Calculated properties

## amorphous InGaZnO4 of low density (5.24 g/cm³), In atom (bonded to 5 O; 3.54 Å from the defect) at interstitial H (charge -1; as H on metal; nearest metals Ga at 1.6 Å, In at 2.7 Å, Ga at 2.7 Å, Ga at 2.9 Å and Zn at 2.9 Å)
HSE06 on r2SCAN geometries results
remark: such values missed their lab check, which had only other elements; a learned potential made the glass; usually not the lowest form at this charge; the sign means little, as η is near 1
¹¹⁵In C_Q: -93 MHz

## rutile TiO2 with 2 Al for Ti and 1 O vacancy in 8 formula units, lowest arrangement found, (110) film clamped to the lattice of IrO2, space group Cm
HSE06 on r2SCAN+rVV10 geometries results
remark: not checked against measurements
theoretical Eg: 3.86 eV